DFT results

Crystal	Space group	Functional	Result
Fr3TcO4	Pmn21	r²SCAN+rVV10	nearest-neighbour bond length d(Tc–O) 1.83 Å; nearest-neighbour bond length d(Fr–O) 2.90 Å
SrCaAu4In2	R-3m	r2SCAN	nearest-neighbour bond length d(Au–In) 2.84 Å; nearest-neighbour bond length d(Ca–Au) 3.02 Å; nearest-neighbour bond length d(Sr–Au) 3.29 Å
Hf4CoCuP2	Pm	r2SCAN	nearest-neighbour bond length d(Co–P) 2.31 Å; nearest-neighbour bond length d(Cu–P) 2.32 Å; nearest-neighbour bond length d(Hf–Co) 2.60 Å; nearest-neighbour bond length d(Hf–P) 2.64 Å
Mg4Pd15Sb	P4/mmm	r2SCAN	nearest-neighbour bond length d(Mg–Pd) 2.76 Å; closest Pd–Pd contact distance 2.77 Å; nearest-neighbour bond length d(Pd–Sb) 2.80 Å